Calculated properties

crystal  space group  case  method  avg. distance from Se to its 6 NNs [angstrom]
Pb2Sn2S2TeSe  #25  superlattice with 2/2 periodicity  GGA-PBE  3.061